DFT results

* Al2SiS [I-42d, #122]: r²SCAN total (electronic + ionic) dielectric constant 11.8
* Hf2Ni2AlSb [I-42d]: r²SCAN total (electronic + ionic) dielectric constant 24.6
* Tl2TiO3 [Pnma, #62]: r²SCAN total (electronic + ionic) dielectric constant 14.1
* monoclinic Sr2ZnWO6: r²SCAN total (electronic + ionic) dielectric constant 28.2; vs experiment: Sr(Zn0.5W0.5)O3 (alloy, P21/c): static permittivity = 27.5 (ceramic, at microwave frequency)
* In2VO5 [Pna2_1, #33]: PBEsol+U total (electronic + ionic) dielectric constant 20.6
* AgCu2TaSe4 [P-42m, #111]: r2SCAN and r2SCAN+rVV10 total (electronic + ionic) dielectric constant 6.5
* BaYGe4N7 [P6_3mc, #186]: r²SCAN total (electronic + ionic) dielectric constant 15.4
* Ag2MgSnTe4 [I-4, #82]: r2SCAN and r2SCAN+rVV10 total (electronic + ionic) dielectric constant 11.3
* monoclinic FePO4·2H2O: r2SCAN+U and HSE06 total (electronic + ionic) dielectric constant 7.4
* Al2VO5 [Cmcm, #63]: r2SCAN+U and HSE06 total (electronic + ionic) dielectric constant 17.2
* LiSrCoF6 [P2_1/c, #14]: r2SCAN+U and HSE06 total (electronic + ionic) dielectric constant 7.5
* Li2CaSiO4 [I-42m, #121]: r²SCAN total (electronic + ionic) dielectric constant 9.1